- ordered MgSnAs0.5P1.5 (C2), p-type conduction: HSE06 + SOC S (300 K, doping 1e+18 cm⁻³) 468 μV/K, S (300 K, doping 1e+19 cm⁻³) 284 μV/K, S (300 K, doping 1e+20 cm⁻³) 146 μV/K, S (300 K, doping 1e+21 cm⁻³) 60 μV/K
- BaGeS2 (P21/c), electrons: r²SCAN + SOC S (300 K, doping 1e+18 cm⁻³) -542 μV/K, S (300 K, doping 1e+19 cm⁻³) -346 μV/K, S (300 K, doping 1e+20 cm⁻³) -168 μV/K, S (300 K, doping 1e+21 cm⁻³) -67 μV/K
- calcium magnesium bismuth antimonide (Ca2MgBiSb) (Cmc21), p-type conduction: r²SCAN + SOC (remark: The undoped crystal's own electrons and holes change the coefficient by 10 μV/K or more up to 10¹⁹ per cm³ at 600 K and up to 10¹⁹ at 900 K, and the second set's often at heavier doping and lower temperature too. Those values hang on the gap, and on giving electrons and holes the same relaxation time. r2SCAN usually makes a gap too narrow. HSE06 gives these bands a gap of 0.35 eV) S (300 K, doping 1e+18 cm⁻³) 306 μV/K, S (300 K, doping 1e+19 cm⁻³) 135 μV/K, S (300 K, doping 1e+20 cm⁻³) 53 μV/K
- monoclinic samarium niobate, electron carriers: r²SCAN + SOC S (300 K, doping 1e+18 cm⁻³) -650 μV/K, S (300 K, doping 1e+19 cm⁻³) -453 μV/K, S (300 K, doping 1e+20 cm⁻³) -262 μV/K, S (300 K, doping 1e+21 cm⁻³) -104 μV/K
- monoclinic palladium diselenide, electron carriers: HSE06 + SOC S (300 K, doping 1e+18 cm⁻³) -514 μV/K, S (300 K, doping 1e+19 cm⁻³) -317 μV/K, S (300 K, doping 1e+20 cm⁻³) -136 μV/K, S (300 K, doping 1e+21 cm⁻³) -36 μV/K
- zircon dysprosium vanadate, electron carriers: HSE06 hybrid DFT S (300 K, doping 1e+18 cm⁻³) -507 μV/K, S (300 K, doping 1e+19 cm⁻³) -311 μV/K, S (300 K, doping 1e+20 cm⁻³) -134 μV/K, S (300 K, doping 1e+21 cm⁻³) -35 μV/K
- As2Te5 (C2/m), p-type conduction: HSE06 + SOC S (300 K, doping 1e+18 cm⁻³) 27 μV/K, S (300 K, doping 1e+19 cm⁻³) 38 μV/K, S (300 K, doping 1e+20 cm⁻³) 55 μV/K, S (300 K, doping 1e+21 cm⁻³) 32 μV/K
- zinc tin fluoride (ZnSn2F6) (P21/c), electron carriers: r²SCAN + SOC S (300 K, doping 1e+18 cm⁻³) -584 μV/K, S (300 K, doping 1e+19 cm⁻³) -388 μV/K, S (300 K, doping 1e+20 cm⁻³) -204 μV/K, S (300 K, doping 1e+21 cm⁻³) -66 μV/K